Computed values

We ran HSE06 on the (100) CaPd2GaGe surface (P4/nmm) (6.2 Å film) and found that its electron work function is 3.84 eV. When AgSnCl3 (R-3) is calculated with HSE06, the cell parameter a is 7.347 Å, the cell length c is 18.33 Å, the D_calc is 3.871 g/cm^3, the average nearest-neighbor distance is 2.673 Å and the shortest interatomic contact is 2.664 Å. We ran r²SCAN on the (110) HfTiNbSn surface (P4mm) (4.9 Å film) and found that its electron work function is 4.55 eV. When substitutional Cu on the Pd site (CuPd) (4-fold site) in Sr2Pd3ZnSi4 (C222) (1 in 9) is calculated with r2SCAN+rVV10, the average DOS within approximately ±0.4 eV of the Fermi level is 0.374 states/eV per atom. When SrAsO3 (C2/m) is calculated with HSE12s (remark: doubtful), the conduction-band effective mass is 0.27 m_0. When a neutral O vacancy (VO) (next to 1 Mo) in La3MoO6 (R-3) (40-atom cell) is calculated with r²SCAN (remark: not the ground state), the cell spin magnetic moment is 12 μB and the maximum local spin moment is 2.009 μB. We ran rev-vdW-DF2 on the (100) tetragonal zircon BiVO4 surface (3.7 Å film) (remark: doubtful: it includes the strain energy of another functional's geometry) and found that its surface energy per unit area is 0.52 J/m2. When the (001) MgAgCu surface (P4/nmm) (10.0 Å film) is calculated with HSE06, the average DOS within approximately ±0.2 eV of the Fermi level is 0.289 states/eV per atom. When a (110)-oriented slab of Ru3PtGeSi3 (about 11 Å thick, with V for the outermost Si) is calculated with r²SCAN, the theoretical bandgap energy is 0.00 eV. We ran HSE06 on substitutional Al on the Sn site (AlSn) in Hf3C2Sn MAX phase (1 in 6) and found that its average DOS within approximately ±0.4 eV of the Fermi level is 0.207 states/eV per atom. When a neutral Sb-on-As antisite (site 1 of 2) in Al5PAs2Sb2 (R3m) (70-atom cell, from the pure elements) is calculated with PBEsol, the defect formation energy is 0.62 eV. We ran HSE06 on a neutral Ta vacancy (VTa) in Ca2TaPt3Si4 (P-4m2) (40-atom cell) and found that its average DOS within approximately ±0.4 eV of the Fermi level is 0.338 states/eV per atom. We ran HSE12s on the (11-20) ZrTiB4 surface (P6/mmm) (4.6 Å film) and found that its electron work function is 4.25 eV. We ran EAM (force field) on Ti8CoNi3 (C2/m) and found that its vt (polycrystal) is 2.539 km/s and its elastic Debye temperature θD is 342.4 K. When a neutral N vacancy (VN) (site 3 of 3) in Sc6N5 (C2/m) (33-atom cell) is calculated with LDA, the average DOS within approximately ±0.4 eV of the Fermi level is 0.318 states/eV per atom. We ran r2SCAN+SOC on the (100) surface of Pb7Se6Te (C2/m) (13.6 Å film) (remark: doubtful: it includes the strain energy of another functional's geometry) and found that its surface energy per unit area is 0.26 J/m2. We ran r2SCAN+rVV10 on a two-dimensional (2D) nanosheet of AlCl3 (R-3) (1 layer) and found that its EA is 1.99 eV. When Mn4Fe2PtNi3 (P4mm) is calculated with r²SCAN (remark: doubtful: it relaxed to a cell whose proportions differ from the given one's by over 8%), the formation enthalpy is -0.07 eV/atom. When the (11-20) Hf2Ni3CuAl2 surface (P3m1) (10.2 Å film) is calculated with HSE12s, the electron work function is 4.38 eV. When Zr6GeSb2 (P-62m) is calculated with PBEsol, the lowest optical phonon frequency at Γ (imaginary shown as negative) is 88.47 cm^-1. We ran HSE06+D3 on a two-dimensional (2D) nanosheet of Na2PdCl6 (R-3) (3 layers) and found that its average nearest-neighbor distance is 2.419 Å, its vertical distance between the top and bottom atoms is 13.67 Å and its mean interlayer distance is 5.487 Å. We ran optB88-vdW on Ca5Ir3S6O6 (P-62m) (remark: doubtful: it includes the strain energy of another functional's geometry) and found that its formation enthalpy is -1.50 eV/atom. We ran r²SCAN on substitutional Ni on the Cu site (NiCu) in RhPtCuAl (F-43m) (1 in 8) (remark: doubtful) and found that its cell spin magnetic moment is 1.587 μB. When Fe2Co (P-6m2) is calculated with PBEsol, the average DOS within approximately ±0.4 eV of the Fermi level is 1.608 states/eV per atom.